Calculated properties

Calculations on a complex of a substitutional Ga impurity at the Sn site and a substitutional Ga impurity at the Sn site in tetragonal rutile SnO2 (charge -1, spin 1/2, about Cs symmetry, nucleus: Sn with 6 O at 2.04 to 2.18 Å, 2.18 Å from the atom with the most spin) with PBEsol on HSE06 geometries (remark: the isotropic part lacks core polarization) yield an isotropic ¹¹⁹Sn hyperfine coupling a of 190 MHz and an axial ¹¹⁹Sn hyperfine coupling b (A∥ = a + 2b) of 5.57 MHz.